HgCs₂SiTe₄ (110) surface in I4̄2m
functional: r2SCAN+rVV10
γ_surf: 0.25 J m⁻²

InCd₃AsSe₂S in Pmm2, bands: hse06, direction: fastest, kelvin: 300, field: 100, length: 50
functional: ensemble Monte Carlo (on r2SCAN's valleys corrected by HSE06)
maximum of the electron velocity–field curve: 2.07 10⁷ cm/s
electric field to reach 90% of the maximum electron drift velocity: 14 kV/cm
electron peak-velocity field: 18 kV/cm
percentage fall in electron velocity from its maximum on doubling the field: 31 %
average electron velocity over the first 50 nm at 100 kV/cm: 4.42 10⁷ cm/s
longitudinal electron mobility (∥ E, Monte Carlo): 1700 cm2/V·s